Compound, Method, Remark, Substitutional O energy relative to the most stable O site there [eV], Interstitial O energy relative to the most stable O site there [eV]
O diffusion along the Σ9 (111)/(-1-15)[1-10] asymmetric tilt grain boundary in fcc Cu, DFT (r2SCAN), this method missed its lab check, 0.29, 0.00